DFT results

crystal  symmetry  case  functional  result
tetragonal TiGaAl  P4/nmm  -  r²SCAN  mass per unit volume 4.993 g/cc; mean nearest-neighbor separation 2.617 Å; lattice constant a 3.762 Å; unit-cell edge length c 6.797 Å; mean bond length between the Ti site and its 9 nearest neighbours 2.775 Å
monoclinic ZrTiSi₂  P2₁/m  -  r²SCAN  mass per unit volume 4.976 g/cc; mean nearest-neighbor separation 2.540 Å; lattice constant a 5.169 Å; b lattice parameter 3.712 Å; unit-cell edge length c 6.793 Å; interaxial angle β in the conventional cell 91.20 deg
In3Al2N4Sb  Imm2  -  r²SCAN  mass per unit volume 5.408 g/cc; mean nearest-neighbor separation 2.082 Å; lattice constant a 3.260 Å; b lattice parameter 3.349 Å; unit-cell edge length c 32.41 Å; mean bond length between the N site and its 4 nearest neighbours 2.066 Å
Ti2VC2N  C2/m  -  r²SCAN  mass per unit volume 5.376 g/cc; mean nearest-neighbor separation 2.106 Å; average distance from Ti to its 6 nearest neighbors 2.124 Å; average distance from V to its 6 nearest neighbors 2.107 Å
TiSiO4  F-43m  +3% biaxial strain in the (001) plane  r²SCAN  mass per unit volume 1.865 g/cc; mean nearest-neighbor separation 1.657 Å; minimum first-shell coordination distance d_min of Ti 1.811 Å; maximum first-shell Ti–neighbour separation r_max 1.811 Å; ε⊥ (normal to the (001) plane) -4.600 %
tetragonal Pt₅InAl₄  P4/mmm  -  r²SCAN  mass per unit volume 13.16 g/cc; mean nearest-neighbor separation 2.645 Å; lattice constant a 3.146 Å; unit-cell edge length c 15.28 Å; average first-shell bond length around the Pt site 2.781 Å
Mg3Au2Ag  P4/mmm  -  r²SCAN  mass per unit volume 9.008 g/cc; mean nearest-neighbor separation 2.828 Å; lattice constant a 3.279 Å; unit-cell edge length c 9.852 Å; mean bond length between the Au site and its 14 nearest neighbours 3.021 Å
rhombohedral Sc₃In₃TiSe₈  R-3m  -  r²SCAN  mass per unit volume 4.942 g/cc; mean nearest-neighbor separation 2.749 Å; lattice constant a 7.692 Å; unit-cell edge length c 22.80 Å; mean bond length between the Ti site and its 6 nearest neighbours 2.609 Å
Al5P4As  I-4  -  r²SCAN  mass per unit volume 2.640 g/cc; mean nearest-neighbor separation 2.380 Å; lattice constant a 8.723 Å; unit-cell edge length c 5.518 Å; mean bond length between the Al site and its 4 nearest neighbours 2.389 Å
monoclinic Ta₄Se₃S₅  Cm  -  rVV10  mass per unit volume 7.365 g/cc; mean nearest-neighbor separation 2.530 Å; lattice constant a 11.94 Å; b lattice parameter 6.899 Å; unit-cell edge length c 6.136 Å; interaxial angle β in the conventional cell 90.81 deg
tetragonal Ba₂Sr₂Ca₄Si₃Ge  I4mm  -  r²SCAN  mass per unit volume 3.247 g/cc; mean nearest-neighbor separation 3.104 Å; lattice constant a 7.086 Å; unit-cell edge length c 15.62 Å; mean bond length between the Ca site and its 4 nearest neighbours 3.048 Å
orthorhombic Zr₃NbTi₄Ge₄  Amm2  -  r²SCAN  mass per unit volume 6.665 g/cc; mean nearest-neighbor separation 2.709 Å; lattice constant a 5.335 Å; b lattice parameter 5.336 Å; unit-cell edge length c 14.85 Å; average distance from Nb to its 5 nearest neighbors 2.768 Å